First-principles data

Ge7Sn [No. 215] / BEEF-vdW / magnetization M 0.0 μB/atom
MoW3 [No. 225], (110)-oriented surface / RPBE / ΔE_ads of undissociated H2O at the RPBE level -0.35 eV
Al2S8Zn5 [No. 119] / hybrid DFT (HSE06) / calculated min. direct gap 3.55 eV
Hf2Te3 [No. 148] / DFT (r2SCAN) / volume 28 Å3/atom
La2Ni2Ge [Immm], compare: mixture / DFT-PBEsol / PBEsol equilibrium volume 19.46 Å3/atom / E_form at the PBEsol level -0.562 eV/atom
MgPtO3 [R-3] / DFT (r2SCAN) / magnetization M 0.0 μB/atom
δ-NV, (100)-oriented surface / DFT (r2SCAN) / specific surface energy 1.0 J m⁻²
HfN5Zr4 [No. 87], interstitial B atom (B_i) / DFT (r2SCAN) (remark: with one N atom pushed out of its site) / binding energy Eb of one inserted B atom -3.30 eV / relaxation volume Ω_rel of an interstitial boron atom 13.5 Å³